We ran DFT-r2SCAN on Li₂Ni₃₁O₃₂ (R3̄m, rhombohedral) and found that its formation energy per atom is -1.18 eV atom⁻¹.

When Ba₂CdAs₂ (Pmmn, orthorhombic) is calculated with DFT-r2SCAN, the formation energy per atom is -1.13 eV atom⁻¹.

When Cu₂MgTiO₄ (Pmn2₁, orthorhombic) is calculated with DFT-r2SCAN, the formation energy per atom is -2.03 eV atom⁻¹.

When VGaAl₂ (I4̄m2, tetragonal) is calculated with r²SCAN+rVV10, the formation energy per atom is -0.31 eV atom⁻¹.